The Ti-H pair (Ti on Cu's site and interstitial H) in Cu (Fm-3m) (108-site supercell, 1.87 Å apart, sharing 3 host neighbours, H beside 3 Cu) was studied in RPBE on rescaled r2SCAN geometries (remark: not checked against measurements), where its binding energy E$_b$ (positive values indicate an attractive interaction) equals 0.032 eV.
Pt adatom on free-standing 1L 1H-WSe$_2$ with one top-face Se atom exchanged for O was studied in HSE06+rVV10 on r2SCAN+rVV10 geometries (remark: the same calculation in r2SCAN+rVV10 missed its lab check), where its maximum binding energy over all sites, relative to the free atom (positive = bound) equals 2.57 eV, its energy of the transition state for crossing the sheet, with the free atom as zero equals -0.18 eV, its ΔE at the most stable site, relative to an adatom on the defect-free sheet equals 0.01 eV and its energy of the penetration transition state referenced to the adatom on the pristine sheet equals 2.40 eV.